First-principles data

| Compound | Symmetry | Case | Theory | Result |
|---|---|---|---|---|
| RuNi₃Cu₂ | P3m1 | (112̄0)-oriented surface, thickness t = 5.1 Å | r2SCAN | average DOS within approximately ±0.2 eV of the Fermi level 0.876 states/eV per atom; spin polarisation in the vicinity of the Fermi level -30.88 %; maximum spin magnetic moment on a single atom 1.347 μ_B |
| Mg₃PtAl₃Ge₂ | P6̄2m | (101̄0)-oriented surface, thickness t = 5.8 Å | v2-sregTM | average DOS within approximately ±0.2 eV of the Fermi level 0.364 states/eV per atom |